Simulation summary

Crystal & System & Functional & Remark & Bond dissociation energy at 0 K [eV] \\
\hline
dissociation of gaseous RuO2(OH)2 into RuO2(OH) and OH & - & CCSD(T)//ωB97X-D3(BJ) & not checked against measurements; some of this molecule's thresholds have a large triples correction & 2.84 \\
dissociation of gaseous RuCl2(CO)3 into RuCl2(CO)2 and CO & - & r2SCAN-D4//ωB97X-D3(BJ) & not checked against measurements & 1.47 \\
gas-phase dissociation AlMe3(SMe2) → AlMe2(SMe2) + CH3 & - & ωB97M-V//ωB97X-D3(BJ) & not checked against measurements & 3.75 \\
reaction SiOF2(g) → SiF2(g) + O(g) & - & r2SCAN-D4//ωB97X-D3(BJ) & not checked against measurements & 5.42 \\
dissociation of gaseous FeCl(CO) into FeCl and CO & - & r2SCAN-D4//ωB97X-D3(BJ) & not checked against measurements; a ground state's spin is unsure & 2.13 \\
reaction NbO(OH)2(g) → Nb(OH)2(g) + O(g) & - & PBE0-D3(BJ)//ωB97X-D3(BJ) & not checked against measurements & 7.07 \\
reaction TiH2Cl(g) → TiH2(g) + Cl(g) & - & CCSD(T)//ωB97X-D3(BJ) & not checked against measurements & 4.84 \\
gas-phase dissociation Pt(MeCp)Me3 → Pt(MeCp)Me2 + CH3 & - & ωB97M-V//ωB97X-D3(BJ) & not checked against measurements & 2.22 \\
dissociation of gaseous CoCl2(C2H4) into CoCl2 and C2H4 & - & PBE0-D3(BJ)//ωB97X-D3(BJ) & not checked against measurements & 0.60 \\
gas-phase dissociation Mo(cod)(CO)4 → Mo(CO)4 + cod & cod: 1,5-cyclooctadiene & r2SCAN-D4//ωB97X-D3(BJ) & not checked against measurements & 2.27 \\
Y–NH2 bond cleavage in gas-phase Y(NH2) & - & PBE0-D3(BJ)//ωB97X-D3(BJ) & not checked against measurements; an atom's spin-orbit lowering may be too small & 4.14 \\
the gas-phase dissociation AlH(CF3) → Al(CF3) + H & - & PBE0-D3(BJ)//ωB97X-D3(BJ) & not checked against measurements & 1.92 \\
reaction CHCl3(g) → CCl3(g) + H(g) & - & B2GP-PLYP-D3(BJ)//ωB97X-D3(BJ) & not checked against measurements & 3.85 \\
reaction SiF3Br(g) → SiF3(g) + Br(g) & - & ωB97M-V//ωB97X-D3(BJ) & not checked against measurements & 4.25 \\
gas-phase dissociation Zn(CH2Ph)Cl → Zn(CH2Ph) + Cl & - & PBE0-D3(BJ)//ωB97X-D3(BJ) & not checked against measurements & 4.47 \\
reaction RuFCl(g) → RuCl(g) + F(g) & - & r2SCAN-D4//ωB97X-D3(BJ) & not checked against measurements & 5.12 \\